hybrid DFT (HSE06) predicts that CaPtZnAl2 [I4mm] has a DOS near E<sub>F</sub> (about ±0.2 eV) of 0.406 states/eV per atom. r2SCAN+SOC gives Ti<sub>5</sub>Ge [Cmmm, orthorhombic] a DOS near E<sub>F</sub> (about ±0.2 eV) of 0.939 states/eV per atom. DFT-PBEsol predicts that the Ta<sub>6</sub>Ni<sub>7</sub>(10-11) surface [R-3m, rhombohedral] (4.1 Å thick) has a DOS near E<sub>F</sub> (about ±0.2 eV) of 1.234 states/eV per atom. DFT (r2SCAN) predicts that the (010) surface of Y2NiGe [P21/m] (6.1 Å film) has a DOS near E<sub>F</sub> (about ±0.2 eV) of 0.532 states/eV per atom. v2-sregTM gives the MgSc<sub>2</sub>Sn<sub>2</sub>(100) surface [P4/mbm, tetragonal] (3.7 Å thick) a DOS near E<sub>F</sub> (about ±0.2 eV) of 1.316 states/eV per atom. r2SCAN+rVV10 predicts that the (110) surface of TiAuAl [I4mm] (8.3 Å film) has a DOS near E<sub>F</sub> (about ±0.2 eV) of 0.847 states/eV per atom. DFT (r2SCAN) predicts that the (10-10) surface of Pt3Bi4Te2 [P31m] (18.3 Å film) has a DOS near E<sub>F</sub> (about ±0.2 eV) of 0.426 states/eV per atom. DFT-PBEsol gives the (100) surface of Ta4Pt [I4/m] (3.5 Å film) a DOS near E<sub>F</sub> (about ±0.2 eV) of 0.892 states/eV per atom. OFR2 gives the Ag<sub>8</sub>In<sub>3</sub>(100) surface [C2/m, monoclinic] (13.5 Å thick) a DOS near E<sub>F</sub> (about ±0.2 eV) of 0.339 states/eV per atom. DFT-PBEsol predicts that the SrPtAl<sub>2</sub>Si(100) surface [I4mm, tetragonal] (8.4 Å thick) has a DOS near E<sub>F</sub> (about ±0.2 eV) of 0.333 states/eV per atom. r2SCAN+rVV10 predicts that the Au<sub>6</sub>Cu<sub>5</sub>In(001) surface [P2/m, monoclinic] (19.9 Å thick) has a DOS near E<sub>F</sub> (about ±0.2 eV) of 0.298 states/eV per atom. HSE12s predicts that the CaCu<sub>4</sub>Zn<sub>2</sub>(101) surface [I4/mmm, tetragonal] (3.9 Å thick) (remark: doubtful: the k-mesh, or the interpolation on it, may be too coarse) has a DOS near E<sub>F</sub> (about ±0.2 eV) of 0.300 states/eV per atom. DFT (r2SCAN) gives the Y<sub>3</sub>Cu<sub>4</sub>Zn<sub>2</sub>(010) surface [C2/m, monoclinic] (6.4 Å thick) a DOS near E<sub>F</sub> (about ±0.2 eV) of 0.625 states/eV per atom. DFT (r2SCAN) predicts that the Au<sub>3</sub>Ag<sub>2</sub>In(001) surface [P2/m, monoclinic] (6.4 Å thick) (remark: doubtful: the k-mesh, or the interpolation on it, may be too coarse) has a DOS near E<sub>F</sub> (about ±0.2 eV) of 0.358 states/eV per atom. DFT-PBEsol predicts that the V<sub>2</sub>RhPd<sub>2</sub>(110) surface [I4/mmm, tetragonal] (7.6 Å thick) has a DOS near E<sub>F</sub> (about ±0.2 eV) of 1.220 states/eV per atom. hybrid DFT (HSE06) predicts that the Ra<sub>2</sub>AuO<sub>3</sub>(001) surface [Immm, orthorhombic] (20.1 Å thick) has a DOS near E<sub>F</sub> (about ±0.2 eV) of 0.060 states/eV per atom.